According to PET-OMAD-S (machine-learned potential), ScTiCN in R3m, No. 160 (remark: without LO-TO splitting) has a maximum zone-center phonon frequency (no LO-TO splitting) of 701 cm^-1. At the SCAN level, Si2CGe in P-4m2, No. 115 shows a density of states N(E) averaged over approximately EF ± 0.4 eV of 0.091 states/eV per atom. At the PBEsol level, a neutral cadmium monovacancy (site 2 of 2) in Cd6ZnS7 in R3, No. 146 (supercell size: 28 atoms, reference: pure elements) shows a formation energy E_f of 4.0 eV. According to PBE0@PBE, Mg5Se2Te3(100) surface in C2/m, No. 12 (film 18.3 angstroms in thickness) has a computed bandgap energy of 2.5 eV.